Calculated properties

| formula | system | functional | remark | oxygen-17 quadrupolar coupling C_Q [MHz] |
|---|---|---|---|---|
| amorphous InGaZnO4 | O atom (bonded to 1 In and 3 Ga at 1.89 to 2.36 Å), defect-free, quenched sample 6 | r²SCAN with semicore states | such values missed their lab check; a learned potential made the glass | -3.25 |